Computed values

Q: What does DD-RSH-CAM give for NiCs₂TeO₆ (P3̄m1) (under 4 GPa)?
A: The theoretical smallest direct gap is 5.185 eV.

Task: estimate the GLLB-SC result for Ga₂Mg₃P₄ (C2/c) (under 6 GPa).
Answer: theoretical smallest direct gap 1.687 eV

Task: estimate the HSE06 result for TiHgCu₂Se₂Te₂ (C2).
Answer: theoretical smallest direct gap 1.035 eV

Task: estimate the HSE06@PBE result for Al4GaNP4 (Imm2) (+2% uniaxial strain along [001]).
Answer: theoretical smallest direct gap 1.412 eV